DFT results

According to harmonic transition-state theory on RPBE//rev-vdW-DF2, TaI5* dissociation into TaI4* and I* on Si-terminated TaSi2(10-12) with 13.8 preadsorbed H atoms per nm² (in-plane cell area 1.53 nm²) (remark: the surface itself rearranges; the layer rearranges into a higher form than its reference, and a lower one may exist; may be too fast, as any rise to the separated fragments isn't counted) has a log10(reaction probability per collision from the gas) at 300 °C, site blocking by the layer ignored of -21.1.
According to r2SCAN ΔSCF on r2SCAN+rVV10 geometries, an N atom (in C9H17N2Zr; bonded to 2 C and Zr; accepting an H bond from O; one of 2 alike) of the adsorbed product of the step O-H* + ZrCp(NMe2)3 → O-Zr(C5H5)(NMe2)2* + HNMe2 on hydroxylated hexagonal La2O3(0001), with 10.0 OH per nm² (coverage 0.83 per nm²) (remark: not checked against measurements; one of several forms of this termination; the surface is metastable, as it has a lower form; the product may have lower forms; a little less sure, as it converged slowly) has a ΔEB(N 1s) referenced to the mean of 3 N atoms bonded to 2 C and Zr in gas-phase CpZr(NMe2)3 of -1.71 eV and a final-state (screening) part of the N 1s shift (relative to N bonded to 2 C and Zr in gaseous ZrCp(NMe2)3, a mean over 3 such atoms) of -0.81 eV.
According to r2SCAN+rVV10 with HSE06 band edges, a Ni_i center in cristobalite-like GeSe2 in I-42d (optimal growth conditions for doping, Ni at -0.45 eV on a chemical-potential scale where the pure element is 0) (remark: a lower state may be missing; not checked against measurements) has a defect formation energy ΔHD,q (q = +2, EF = EV) of -0.49 eV, a defect formation energy ΔHD,q (q = +1, EF = EV) of -0.27 eV, a defect formation energy ΔHD,q (q = 0, EF = EV) of 1.08 eV, a defect formation energy ΔHD,q (q = -1, EF = EV) of 3.22 eV and a midgap formation energy of 0.92 eV.
At the hybrid DFT (HSE06) level, V_B–C_B in hexagonal BN (at the measured lattice, charge -1, spin 1/2, about Cs symmetry, nucleus: B with 3 N at 1.38 to 1.47 Å, 2.86 Å from the atom with the most spin) shows a nuclear quadrupole coupling constant of ¹¹B of 3.59 MHz, a ηQ of 0.41, an atomic spin population (Voronoi partitioning) of -0.005 electrons, a site-projected net spin of s character (PAW sphere) of -0.002 electrons and a p-orbital spin population in the atom's PAW sphere of -0.008 electrons.
At the r2SCAN+rVV10 level, a Pd_Zn center in cubic ZnTe (remark: the spin is unsure) shows a N_unpaired (q = -1) of 1, a N_unpaired (q = -2) of 0.0 and an on-site magnetic moment of Pd in the -1 charge state, integrated over the PAW sphere of 0.42 μ_B.
At the PBEsol ΔSCF on r2SCAN+rVV10 geometries level, a C atom (in a molecule with no bond to the surface; bonded to 2 H, C and Si) of intact adsorbed (3-aminopropyl)triethoxysilane on α-Al2O3 (0001) (hydroxylated, bridging OH: 15.3 nm⁻²) (areal coverage of 0.73 per square nanometer) (remark: its lab check passed, but had no case like this) shows a C 1s core ionization energy (relative to the vacuum level of the surface with no adsorbate, calibrated using one experimental peak) of 289.05 eV.
At the hybrid DFT (HSE06) level, Ta_Hf–La_Hf in o-HfO2 in Pca2_1 (charge +1, spin 1/2, about C1 symmetry, nucleus: O with 1 O at 2.07 Å, 2 Hf at 2.08 to 2.09 Å and 1 La at 2.31 Å, with the most spin) (remark: a lower, rearranged state exists; the electron may be partly the host's own) shows a Fermi contact hyperfine coupling a_iso of ¹⁷O of -59.8 MHz, a ¹⁷O dipolar hyperfine coupling T (A∥ = a_iso + 2T) of -85.8 MHz, a CQ(¹⁷O) of -8.90 MHz, a ηQ of 0.40, an atomic spin population (Voronoi partitioning) of 0.519 electrons and a site-projected net spin of s character (PAW sphere) of 0.011 electrons.
At the harmonic transition-state theory on r2SCAN+rVV10//rev-vdW-DF2 level, the reaction Rh(PF3)* → Rh* + PF3* on Si-terminated MnP-type RhSi(011) (axes b < a < c) precovered with 15.2 Si per nm² (in-plane cell area 1.58 nm²) (remark: the same calculation in rev-vdW-DF2 missed its lab check on clean surfaces' barriers; the surface itself rearranges; only an estimate, as no saddle converged) shows a base-10 logarithm of the forward reaction rate constant in s⁻¹ at 200 °C of -5.3, a base-10 logarithm of the forward reaction rate constant in s⁻¹ at 300 °C of -2.1, a base-10 logarithm of the forward reaction rate constant in s⁻¹ at 400 °C of 0.2 and a log10 of the site-normalized backward rate constant in s⁻¹ at unit coverages, 300 °C of 10.8.
At the B3LYP-D4/C-PCM level, the breaking of the Ga-As bond in a cluster model of GaAs, Ga(OH)2(H2O)-AsH2, on reaction with HF in the aqueous phase (6 extra explicit H2O, [etchant] = 1 M, incoming ligand coordinates to the metal first) (remark: this method missed its lab check; the metal has fewer neighbors than in many solids, so may react far more easily than its film; the metal may hold too few waters; ωB97M-V's barriers on metals are below measured ones) shows a free-energy increase ΔG at 25 °C between the two states identified by ωB97M-V as setting the barrier of 70.3 kJ mol⁻¹.
According to harmonic transition-state theory on RPBE//rev-vdW-DF2, the reaction NiCp(NO)* → Ni(cyclo[CCHCHCHCH])(NO)* + H* on Si-terminated NiSi2(111) precovered with 15.6 Ni per nm² (in-plane cell area 1.15 nm²) (remark: may be too fast, as any rise to the separated fragments isn't counted) has a base-10 logarithm of the forward reaction rate constant in s⁻¹ at 200 °C of 6.1, a base-10 logarithm of the forward reaction rate constant in s⁻¹ at 300 °C of 7.4, a base-10 logarithm of the forward reaction rate constant in s⁻¹ at 400 °C of 8.3 and a log10 of the reactive sticking coefficient at 300 °C of -2.2.
At the r2SCAN on HSE06 geometries level, a Pt_Mg center in magnesium oxide (MgO) in Fm-3m (charge -1, spin 1/2, about D4h symmetry, nucleus: Pt with 6 O at 2.24 to 2.45 Å, part of the defect and with the most spin) (remark: transition-metal guests' couplings missed their lab check; much of the isotropic part may be the PAW potential's error; the orbital term is left out, and may be large; in a test radical the isotropic part was over 25% off the all-electron value) shows an isotropic ¹⁹⁵Pt hyperfine coupling constant A_iso of -2845 MHz.
According to PBEsol ΔSCF on r2SCAN+rVV10 geometries, a surface O atom (bonded to 3 Zn, and to Zn of the adsorbate; level with the adsorbate-free surface's top heavy atom) beside the adsorbed product of the step O-ZnEt* + N2O → O-Zn(OEt)* + N2 (earlier: ZnEt2 binds at O-H and loses Et as C2H6) on hydroxylated w-ZnO(0001) with a bridging OH coverage of 5.6 nm⁻² (areal coverage of 0.92 per square nanometer) (remark: its lab check passed, but had no case like this; the slab has an unscreened polarization field; the slab's own field lowers the top's lines by roughly 0.2 eV against the substrate's; the product may have lower forms) has an O 1s core ionization energy (relative to the vacuum level of the surface with no adsorbate, calibrated using one experimental peak) of 532.97 eV and an O 1s chemical shift referenced to the substrate's own O 1s line of -0.55 eV.
According to DFT (r2SCAN), Cu substituting for Al at the coincidence interface of Al3Sc(111) with N-terminated wurtzite AlN(000-1) (most stable site, one solute atom per 1.16 nm², matched at 4:13 surface cells, rotated by 13.9°, AlN strained by 3.2% and 3.2%) (remark: an idealized interface, with no sites tried inside the AlN) has a nearest Al neighbour distance from the Cu solute of 2.52 Å, a nearest Sc neighbour distance from the Cu solute of 2.62 Å, a net Bader charge of the Cu solute of -1.68 e and a Voronoi cell volume of the Cu solute of 15.8 Å3.
According to harmonic transition-state theory on r2SCAN+rVV10//rev-vdW-DF2, the reaction SiH3N(CH3)2* → N(CH3)2* + SiH3* on Si-terminated NbSi2(10-12) precovered with 9.1 Cl per nm² (1.53 nm² cell) (remark: the same calculation in rev-vdW-DF2 missed its lab check on clean surfaces' barriers; the layer has a lower arrangement that the search missed; the surface itself rearranges; the layer rearranges into a higher form than its reference, and a lower one may exist; the search may have missed a lower arrangement of the layer; may include a further rebuilding of the surface; may be too fast, as any rise to the separated fragments isn't counted) has a log10(reaction probability per collision from the gas) at 300 °C, site blocking by the layer ignored of -14.1.
At the PBE0-D3(BJ)/SMD//B3LYP-D4 level, the aqueous cleavage of the Si-N bond of Si(NH2)2F-N(SiH3)2 (a cluster model of silicon nitride) by water (helped by NH3) (3 further explicit waters, etchant at 1 mol/L, associative path) (remark: this method missed its lab check) shows a Gibbs energy of the fifth transition state relative to the separated reactants (Si-O forms, 25 °C) of 44.9 kJ/mol, a Gibbs free energy of the fifth intermediate (adduct) relative to the separated reactants at 25 °C of -31.1 kJ mol⁻¹, a Gibbs free energy of intermediate 6 (adduct) relative to the separated reactants at 25 °C of 33.9 kJ mol⁻¹, a Gibbs energy of the seventh transition state relative to the separated reactants, H transfer, 25 °C of 40.4 kJ mol⁻¹, a relative Gibbs energy of adduct IM7 at 25 °C (separated reactants = 0) of 33.2 kJ mol⁻¹ and a Gibbs energy of the eighth transition state relative to the separated reactants (Si-N breaks, 25 °C) of 37.3 kJ/mol.
According to B3LYP-D4/C-PCM, the first intermediate in the aqueous cleavage of the Si-O bond of Si(NH2)(OH)2-OSiH3 (a cluster model of silicon oxynitride) by HO2⁻ (keeping its O-O bond) (3 further explicit waters, etchant at 1 mol/L, associative path; at this point: adduct) has a Si–O(leaving group) distance of 1.801 Å.
At the LAK on r2SCAN geometries level, a Zn atom (bonded to 4 O at 1.88 to 2.37 Å) in amorphous Ga-Zn oxide (Ga:Zn = 2:1) (defect-free, quenched sample 5) (remark: such values missed their lab check; a learned potential made the glass) shows a zinc-67 quadrupolar coupling C_Q of 39.5 MHz.
At the BEEF-vdW on rev-vdW-DF2 geometries level, an ordered monolayer of the silanetriol C6H3F5O3Si (O-H* + R-Si(OH)3 → O-Si(OH)2R* + H2O, R = pentafluorophenyl) on (0001) surface of β-Si3N4 with OH and NH coverages of 6.0 and 6.0 nm⁻² (remark: this kind of calculation missed its lab check; the silanes aren't cross-linked) shows a surface coverage giving the lowest energy per molecule, out of 2 and 4 of 2.00 molecules/nm².
According to hybrid DFT (HSE06), a Si dangling bond back-bonded to three Si atoms near the HfO2/Si(001) interface (0.7 Å into the Si from interface 2, the lower (001) face of Si against HfO2, total charge 0, reaction: Si-H + H′2 → Si-H′ + HH′) (remark: one path at one site in one model; this method missed its lab check) has an E_rel of the initial state (ref. charge-neutral passivated site alone and free H2) of 0.12 eV, a transition-state energy relative to the isolated neutral passivated site and gas-phase H2 of 1.87 eV and a final-state energy EFS measured from the neutral passivated site and gas-phase H2 at infinite separation of 0.45 eV.
According to DFT (LDA), a (110) superlattice of perovskite BaTiO3 and BaZrO3 (2 and 2 cation planes in turn, stress-free, space group Pma2, pseudocubic axes a ≤ b) (remark: the same calculation in r2SCAN+rVV10 missed its lab check; the cell is polar, so this may be a frozen ferroelectric's response) has a soft-mode frequency along the a axis of 100 cm-1, a soft-mode wavenumber along b of 100 cm-1, a c-axis soft-mode frequency of 132 cm-1, a soft-mode fraction of the ionic dielectric constant along a of 0.14, a soft-mode dielectric strength normalised to the sum over all polar phonons (E ∥ b) of 0.14 and a proportion of the ionic dielectric response along c arising from the soft phonon of 0.35.
According to rev-vdW-DF2, the band of the symmetric Mo-C stretch of CH3 bonded to three Mo (one mode per cell) at the reacting site after the step OMe* → O* + CH3* (earlier: OMe is adsorbed alone) on bare Mo(110) (1.1 nm² cell) (remark: the product may have lower forms) has an average length of the stretching bonds of 2.357 Å.
At the r2SCAN+rVV10 level, Nb adatom on free-standing single-layer 1T-PtSe2 with a V_Pt monovacancy (as adsorbed, incident from above, supercell with 47 atoms in the sheet) shows a highest occupied level relative to vacuum on the atom side of -4.50 eV and an E_LUMO vs. vacuum level on the side with the atom of -4.24 eV.
At the harmonic transition-state theory on rev-vdW-DF2 level, the reaction AlCpI* → AlI* + (Cp)* on Al-terminated NiAl(100) (remark: this method missed its lab check on barriers; the barrier may be far too high, as the path may not begin at the reactant's lowest pose; further bonds break past the saddle) shows a log10 of the site-normalized backward rate constant in s⁻¹ at unit coverages, 300 °C of 1.4.
At the RPBE + harmonic transition-state theory on rescaled r2SCAN geometries and vibrations level, S migration by the interstitial mechanism in TiSi in Pnma (in the fastest direction, along [010], under 1 bar of S2, as if the solution stayed dilute and no compound formed) (remark: not checked against measurements) shows a log10 P (permeability in atoms/m/s, T = 100 °C) of -35.5, a log10 P (permeability in atoms/m/s, T = 400 °C) of -12.0 and a log10 P (permeability in atoms/m/s, T = 800 °C) of -1.1.
At the ωB97X-D3(BJ) level, the transition state of the gas-phase protolysis WH2Cp2 + PH3 → WH2(PH2)Cp + CpH (step 1 of 2 on the singlet surface) shows an imaginary frequency magnitude of 332 cm-1, a length of the extra tungsten-hydrogen bond connecting the two reaction partners of 1.75 Å, a W-H Mayer bond order (extra bond between the reactants) of 0.54 and a Hirshfeld fragment charge (first reactant) of 0.10 e.
According to r2SCAN+rVV10 with PBEsol's Born charges and ε∞, (Nd, Al) co-substituted perovskite CaTiO3 (3 Nd on Ca sites and 3 Al on Ti sites per 8 formula units) (single SQS realization, relaxed to zero stress then held at constant strain, P1 symmetry, a ≤ b ≤ c in the pseudocubic frame, monodomain state at 0 K) (remark: this method missed its lab check; the perovskite cell's tilts and polarity may come from its cation order; the cell is polar, so this may be a frozen ferroelectric's response; r2SCAN+rVV10 overestimates undoped CaTiO3's permittivity) has a secant permittivity along a between ±1 MV/cm of 60.6, a P(1 MV/cm) − P(0) along a in the stiffer sense of 5.23 μC/cm2, an ESD at 1 MV/cm along a (stiffer bias polarity) of 2.53 J/cm³, a polarization change ΔP along a under 1 MV/cm applied in the dielectrically softer sense of 5.33 μC/cm2 and an energy stored per unit volume at 1 MV/cm along a, in the more easily polarised sense of 2.58 J/cm³.
At the ωB97M-V/C-PCM//B3LYP-D4 level, the aqueous reaction H2O2 + H6O5Si3 (SMILES O[Si]1(O)O[SiH2]O[SiH2]O1) → Si(OH)2(OOH)(OSiH2OSiH2OH) (1 molar in pure water, molecules treated as undissociated, explicit solvent omitted) (remark: checked against only a few measurements) shows a ΔG at 25 °C of 35.2 kJ mol⁻¹.
According to r2SCAN+rVV10, one N2 molecule in amorphous La2Si2O7 (at one cell's lowest site, centred 2.74 Å from the nearest atom of the undisturbed glass, closest contact N to O 2.70 Å, at rest) (remark: a learned potential made the glass) has a maximum guest harmonic frequency in the frozen-host approximation of 2460 cm-1, a 2nd highest guest harmonic frequency in the frozen-host approximation of 220 cm-1, a 3rd highest harmonic frequency of the guest (host atoms fixed) of 180 cm-1, an ω_harm of the guest (4th highest mode, fixed host) of 160 cm-1, an ω_harm of the guest (5th highest mode, fixed host) of 150 cm-1 and an ω_harm of the guest (6th highest mode, fixed host) of 110 cm-1.
At the PBEsol on r2SCAN geometries level, an excess W atom in non-crystalline Al3O3N (averaged over cells with only the lowest-energy site of each counted) (remark: not checked against measurements; a learned potential made the glass) shows a transition level (+4/+3) above Ev of 1.24 eV, a transition level (+3/+1) above Ev of 2.02 eV and a donor level (+1/0) above Ev of 2.32 eV.
At the r2SCAN ΔSCF on r2SCAN+rVV10 geometries level, a surface In atom (bonded to 3 P, and to In of the adsorbate; level with the adsorbate-free surface's top heavy atom) beside reacted InMe3 (split into C2H6In (on In and P) and CH3 (on P)) on bare InP(110) (coverage 0.68 per nm²) (remark: its lab check passed, but had no case like this; other products may be lower) shows an In 3d5/2 chemical shift referenced to the substrate's own In 3d5/2 line of -0.55 eV, an initial-state component of the In 3d5/2 binding energy shift with respect to the substrate line of -0.65 eV and a relaxation contribution to the In 3d5/2 chemical shift with respect to the substrate peak of 0.10 eV.
At the r2SCAN on r2SCAN+rVV10 geometries level, an O atom (bonded to Ru, and to Ti of the surface; one of 2 alike) of intact adsorbed RuO4 on NH/TiN(111) (1 ML, bulk-continuation N sites) (areal coverage of 1.08 per square nanometer) (remark: an idealized termination; a bond of the surface opens) shows a ground-state Bader charge of O of -0.92 e, a Bader charge on O in the core-hole state, including the charge of the hole of -0.65 e and a ΔN_Bader of the adsorbate (core-hole state minus ground state, overestimates charge transfer) of 0.84.
According to DFT (r2SCAN), O-deficient site (V_O) with added H close to the a-SiO2/a-InGaZnO4 interface (3.1 angstroms inside the InGaZnO4 (amorphous) from interface 2) (remark: one site in one model; a lower structure may be missing; the passivant doesn't stay bonded at the defect; an unsure charge correction; its depth differs with its charge; not checked against measurements) has an EB, positive when bound, relative to interstitial H 6.0 Å deep in amorphous InGaZnO4, EF = E_VBM of amorphous InGaZnO4 of -0.23 eV and a binding energy (positive if bound) relative to interstitial H 6.0 Å into the amorphous InGaZnO4, Fermi level at mid-gap of amorphous InGaZnO4 of -0.23 eV.